Calculated properties

## short-circuited TiN(111)/Hf0.5Zr0.5O2(001)/TiN(111) capacitor with a polar Pca2_1 film and N-terminated electrodes, 8 cation planes thick, ordered alloy, rock-salt TiN strained to fit the film, abrupt single-domain model, polarization counted from cubic fluorite, with 1/2 O added and 1/2 H added for each outermost cation at its top interface
RPBE on r²SCAN+rVV10 geometries results
remark: not checked against measurements; an electrode reconstructed
up-minus-down polarization difference in n-type SBH, averaged over both electrodes: -1.47 eV
energy difference between the two polarisation directions (upward minus downward): -0.45 J/m²

## metal-ferroelectric-metal stack of (111)-oriented Pca2_1 Hf0.5Zr0.5O2 and Rh(111) electrodes at zero bias, 6 cation planes thick, ordered alloy, fcc Rh strained to fit the film, abrupt single-domain model, polarization counted from cubic fluorite, with 1 O removed for each outermost cation at its top interface
LDA on r²SCAN+rVV10 geometries results
remark: not checked against measurements
up-minus-down polarization difference in n-type SBH, averaged over both electrodes: -0.21 eV
energy difference between the two polarisation directions (upward minus downward): 0.41 J/m²

## Mo(110)/wz-Al0.67Sc0.33N(0001)/Mo(110) heterostructure under short-circuit conditions, 8 cation planes thick, ordered alloy with zigzag chains of the rarer cation, bcc Mo strained to fit the film, single domain, with Si in place of all the outermost cations at its top interface
TASK on r²SCAN+rVV10 geometries results
remark: not checked against measurements; an interface reacted
up-minus-down polarization difference in n-type SBH, averaged over both electrodes: 0.46 eV

## short-circuited TaN(111)/Hf0.5Zr0.5O2(001)/TaN(111) capacitor with a polar Pca2_1 film and Ta-terminated electrodes, 8 cation planes thick, ordered alloy, rock-salt TaN strained to fit the film, abrupt single-domain model, polarization counted from cubic fluorite, with 1 O removed for each outermost cation at its top interface
LDA on r²SCAN+rVV10 geometries results
remark: not checked against measurements; an electrode reconstructed
up-minus-down polarization difference in n-type SBH, averaged over both electrodes: -0.82 eV
energy difference between the two polarisation directions (upward minus downward): 0.13 J/m²